compound, symmetry, case, method, remark, result
ScBaTe₂F, "P4/mmm, no. 123", -, PET-MAD-S 1.6 (machine-learned potential), -, lowest optical-branch frequency at the BZ center (negative for an imaginary mode) 54.98 cm⁻¹
Mo₂Ti₂SSe₇, "P3m1, no. 156", -, r²SCAN+D3(BJ), -, calculated energy band gap 0.00 eV
MoNb₂O₈, "Cmm2, no. 35", -1.2% [010] uniaxial strain, GGA-PBEsol, -, calculated minimum vertical band gap 1.774 eV
C₈H₈OSe₂, "P1̄, no. 2", at 2 GPa, HSE06+D3, -, lattice constant a 6.567 Å; b 7.704 Å; lattice constant c 8.052 Å; theoretical density 2.475 g/cm3; ⟨dNN⟩ 1.224 Å; minimum first-shell distance around C 1.086 Å
SnCdPb₆Se₈, "P2/m, no. 10", -1% [100] uniaxial strain, BEEF-vdW, -, cell volume per atom 29.7 Å^3/atom
PtCs₂F₆, "Fm3̄m, no. 225", constrained to the Cs₂NiF₆ lattice, GGA-PBEsol, -, calculated minimum vertical band gap 2.696 eV
AlPt₂Pd₂, "I4/mmm, no. 139", -, r²SCAN, -, enthalpy of formation -0.46 eV atom⁻¹
PdCoMnV, "Pmmm, no. 47", -, GGA-PBEsol, doubtful, "near-Fermi-level density of states (DOS, window half-width ≈ 0.2 eV) 0.980 states/eV per atom; mean Fermi speed 2.935 10⁵ m/s; spin polarisation of the electronic states near the Fermi level -7.07 %; largest local spin magnetic moment μ_spin 2.295 Bohr magnetons; magnetocrystalline anisotropy K per atom (K > 0 for an easy axis) -0.014 meV/atom; magneto-crystalline anisotropy energy (MAE) per volume (positive values favour an easy axis) -0.184 MJ/m³"
Y3Rh2Au, P4/mmm, -, PBEsol+DMFT, -, long-time d-shell moment in the paramagnet (maximum over sites) 0.048 Bohr magnetons; max. d-shell μ_inst 1.181 Bohr magnetons; QP mass enhancement 1.050
HfZrTaNbSn2, Aem2, -, PET-OMAD-S (machine-learned potential), -, transverse sound velocity vt of the polycrystalline aggregate 1.799 km/s; Debye temperature from elastic constants 220.6 K
CuPdV₃, "I4mm, no. 107", ε_biax = +1.5% in the (001) plane, r²SCAN, -, out-of-plane strain ε⊥ for the (001) orientation -1.681 %
Au8Zn2Al, C2/m, -2% biaxial strain in the (100) plane, HSE, -, cell volume per atom 16.6 Å^3/atom